magnesium zirconium oxide (Mg2Zr5O12) (P1)
functional: r2SCAN
magnetization M: 0.00 μB per atom

Nb3Cr8Al intermetallic (R3m)
functional: r2SCAN
magnetization M: 0.00 μB per atom

gold iridium telluride (AuIrTe4) (P2/m)
functional: r2SCANh
magnetization M: 0.00 μB per atom

potassium uranium oxide (K3U4O12) (Im-3m)
functional: r2SCAN+rVV10
remark: the magnetic order is undecided
magnetization M: 0.00 μB per atom